{"compound": "interfacial tellurium impurity on germanium lattice sites, NiGe(010) on Ge(001)", "system": "1.55×10¹⁴ cm⁻²", "method": "DFT-r2SCAN", "remark": "the Fermi level reaches a band edge; a lone dopant may differ; an idealized interface; this method failed its lab check", "ΔSBH for electrons (doped − undoped) [eV]": -0.28}
{"compound": "orthorhombic WTe2(001) on a cubic GaN(110) substrate", "method": "r2SCAN+rVV10", "remark": "this method failed a lab check: work of separation", "work of separation W_sep [J m-2]": 0.43}